When a (101)-oriented tetragonal Sr₆Sb₃O₂ surface [I4/mmm, #139] (9.7-Å-thick slab) is calculated with HISS (remark: doubtful: it includes the strain energy of another functional's geometry), the specific surface energy is 0.55 J m-2.
When a thin (110)-oriented layer of TiAuZn₂ (approximately 9 Å thick, with Ag on the outermost Zn sites) is calculated with PBEsol, the net magnetization is 0.10 Bohr magnetons per atom.
We ran PBEsol on Cl substituting for O (next to 2 In and 1 Ir) in IrInO4 [P21/c] (1 in 16) and found that its D(E) averaged from about 0.4 eV below to about 0.4 eV above E_F is 0.478 states/eV per atom.
We ran r2SCAN+rVV10 on monoclinic Hf₃TiS₃Se₅ [Pm, #6] and found that its E_form is -1.60 eV atom⁻¹.